{"compound": "rhombohedral UInBr6", "space_group": "No. 148", "method": "r2SCAN+U", "magnetic moment per atom [μB/atom]": 0.0}
{"compound": "EuAuP", "space_group": "P63/mmc", "method": "r2SCAN", "volume magnetization μ0M [T]": 1.24, "spin polarisation P(EF) [%]": 88}
{"compound": "tetragonal Zn2Ru2LaB", "space_group": "No. 123", "method": "r2SCAN", "perceptual lightness L*": 74, "a* value": 0.00, "b* (CIELAB color)": 1, "chroma (C*ab)": 1}
{"compound": "CsCl-type HgLi", "method": "r2SCAN", "ratio of absorption cross-section to particle volume for a small sphere suspended in water at wavelengths of 400 to 700 nm [μm²/μm³]": 13, "ratio of absorption cross-section to particle volume for a small sphere suspended in water at wavelengths of 700 to 1350 nm [μm²/μm³]": 3.0}
{"compound": "Zr4SiC2", "space_group": "Cmcm", "method": "r2SCAN", "nearest-neighbour bond length d(Zr–C) [Å]": 2.28, "nearest-neighbour bond length d(Zr–Si) [Å]": 2.65}
{"compound": "LaAu8Al2", "space_group": "P-1", "method": "r2SCAN", "elastic tensor component C44 [GPa]": 24.5, "elastic tensor component C55 [GPa]": 27.2, "elastic tensor component C66 [GPa]": 34.0, "elastic tensor component C14 [GPa]": 8.9, "elastic tensor component C15 [GPa]": 6.7, "elastic tensor component C16 [GPa]": 2.8}
{"compound": "SrGa2Al4", "space_group": "Cmmm", "method": "r2SCAN", "compression modulus [GPa]": 61}
{"compound": "rhombohedral InBiK2Br6", "space_group": "No. 146", "method": "HSE06", "theoretical E_gap [eV]": 2.2}
{"compound": "monoclinic MoLaCa2O6", "space_group": "No. 14", "method": "r2SCAN+U", "mean Bader basin volume V_Bader of Ca [Å³]": 12.1, "mean Bader basin volume V_Bader of La [Å³]": 18.4, "mean Bader basin volume V_Bader of Mo [Å³]": 9.4, "mean Bader basin volume V_Bader of O [Å³]": 14.3}
{"compound": "orthorhombic In4PtIrLa2", "space_group": "No. 38", "method": "r2SCAN", "mean Bader basin volume V_Bader of La [Å³]": 22.9, "mean Bader basin volume V_Bader of Ir [Å³]": 26.3, "mean Bader basin volume V_Bader of Pt [Å³]": 26.3, "mean Bader basin volume V_Bader of In [Å³]": 22.6}
{"compound": "C9H7NO2", "space_group": "P21", "method": "r2SCAN+rVV10", "energy above the convex hull [meV atom⁻¹]": 189, "cohesive energy of the solid [eV per atom]": 5.29, "mass per unit volume [g/cc]": 1.52}
{"compound": "monoclinic RhPtLi4O6", "space_group": "No. 5", "method": "r2SCAN", "spin-orbit-corrected cohesive energy E_coh [eV per atom]": 4.35}
{"compound": "tetragonal SnIn2PdSr", "space_group": "No. 107", "method": "r2SCAN", "Sr 4d projected DOS at the Fermi level (states/eV per Sr atom)": 0.27, "Pd 4d projected DOS at the Fermi level (states/eV per Pd atom)": 0.20, "In 5s projected DOS at the Fermi level (states/eV per In atom)": 0.094, "In 5p projected DOS at the Fermi level (states/eV per In atom)": 0.27, "Sn 5s projected DOS at the Fermi level (states/eV per Sn atom)": 0.021, "Sn 5p projected DOS at the Fermi level (states/eV per Sn atom)": 0.43}
{"compound": "tetragonal SnMgDy", "space_group": "No. 139", "system": "119Sn Mössbauer spectrum", "method": "r2SCAN", "δIS (Sn, rel. to CaSnO3 or SnO2) [mm/s]": 1.83, "quadrupole splitting ΔEQ of Sn [mm/s]": -0.54, "electric field gradient Vzz at Sn [×10²¹ V/m²]": 6.57, "EFG asymmetry (Sn)": 0.00}
{"compound": "monoclinic Pb8O13P2", "space_group": "No. 12", "method": "r2SCAN+rVV10", "mass per unit volume [g/cc]": 8.38}
{"compound": "cubic V4MnS8", "space_group": "No. 216", "method": "r2SCAN", "mean Bader basin volume V_Bader of Mn [Å³]": 13.2, "mean Bader basin volume V_Bader of V [Å³]": 9.3, "mean Bader basin volume V_Bader of S [Å³]": 23.4}
{"compound": "tetragonal GaMgSc2", "space_group": "No. 123", "method": "r2SCAN", "theoretical E_gap [eV]": 0.0}
{"compound": "trigonal AlBiSbO6", "space_group": "No. 163", "method": "HSE06", "theoretical E_gap [eV]": 0.0}
{"compound": "RbKTeO3", "space_group": "P-3", "method": "r2SCAN shifted to the HSE06 gap", "static refractive index n(0)": 1.72, "high-frequency relative permittivity": 2.94, "index of refraction n for 589 nm light": 1.75, "long-wavelength birefringence": 0.092, "birefringence (λ = 589 nm)": 0.104, "V-number": 30}
{"compound": "tetragonal Ni4Mg8Y", "space_group": "No. 139", "method": "r2SCAN", "elastic tensor component C11 [GPa]": 148, "elastic tensor component C12 [GPa]": 34.0, "elastic tensor component C13 [GPa]": 30.7, "elastic tensor component C33 [GPa]": 147, "elastic tensor component C44 [GPa]": 21.2, "elastic tensor component C66 [GPa]": 18.2}
{"compound": "monoclinic VZnSi2O6", "space_group": "No. 15", "method": "r2SCAN+U", "3d orbital population per Zn atom (occupied states)": 9.9, "VBM-referenced center of mass of the occupied Zn 3d partial DOS [eV]": -7.13, "3d orbital population per V atom (occupied states)": 3.5, "VBM-referenced center of mass of the occupied V 3d partial DOS [eV]": -0.79, "3p orbital population per Si atom (occupied states)": 0.9, "VBM-referenced center of mass of the occupied Si 3p partial DOS [eV]": -7.58}
{"compound": "monoclinic ordered Mg0.5Hg0.5O", "space_group": "No. 15", "method": "r2SCAN", "B/G": 2.38, "longitudinal sound velocity [km s⁻¹]": 4.44, "transverse acoustic velocity [km s⁻¹]": 2.30, "mean sound velocity vm [km s⁻¹]": 2.58, "Debye temperature (ΘD) [K]": 326, "minimal lattice thermal conductivity (k_min) [W m-1 K-1]": 0.91}
{"compound": "monoclinic ZrPaSe4", "space_group": "No. 12", "method": "r2SCAN+rVV10", "volume magnetization μ0M [T]": 0.066, "spin polarisation P(EF) [%]": 72}
{"compound": "monoclinic SnGa2Ag6", "space_group": "No. 15", "method": "r2SCAN", "electric field gradient Vzz at Ga [×10²¹ V/m²]": 6.09, "EFG asymmetry (Ga)": 0.94, "modulus of the gallium nuclear quadrupole coupling e²Qq/h [MHz]": 25.2, "highest pure quadrupole resonance frequency of gallium [MHz]": 14.3, "electric field gradient Vzz at Sn [×10²¹ V/m²]": -9.48, "EFG asymmetry (Sn)": 0.87}